β-Ga2O3 [C2/m], Li on Ga's site next to interstitial H, on the Ga site with 4 O neighbours at a mean 1.84 Å, net spin 1 μB at charge 0 and 0 μB at charge -1 by DD-r2SCAN -> (0/-1) charge transition level above the VBM 2.14 eV, (0/-1) charge transition level below the CBM 3.41 eV